crystal  case  functional  remark  result
free-standing (001) slab of polar orthorhombic (Pca21) Hf0.5Zr0.5O2 with 6 cation layers  polar axis c, Hf and Zr in alternate planes, with 1 × (NH2⁻ added on the positive face and H⁺ added on the negative face) per 26 Å² cell  PBEsol on r²SCAN+rVV10 geometries  not checked against measurements; rough, as the bare film leaves this phase  ΔE per surface charge pair added by NH3 uptake, vs. the bare slab (negative if favorable) -0.626 eV
free-standing (011) slab of polar orthorhombic (Pca21) HfO2 with 8 cation layers  polar axis c, with 1 HF taken up on each face per 37 Å² cell  LDA on r²SCAN+rVV10 geometries  not checked against measurements; includes the effect of the field from its faces' net charge; it may have no barrier to the lower form; rough, as the bare film leaves this phase; only metastable  E_ads per HF on the clean slab (negative if exothermic) -1.870 eV